First-principles data

Fe2Co4Ni [C2/m] by MEAM (force field) => bulk modulus 200 GPa
Ga4PAsSb2 [Cm], (010) surface, film thickness 10.3 Å by PET-OMat-S (machine-learned potential) => surface energy 0.46 J/m²
HfSSe [P3m1], two-dimensional structure, 3L by DFT-PBE => electron effective mass 0.39 electron masses
rutile TiO2 [P42/mnm], (001) surface, film thickness 4.5 Å by WC => computed band gap 1.30 eV; vs expt.: bulk TiO2 (rutile, P42/mnm): band gap = 3.0 eV (bulk)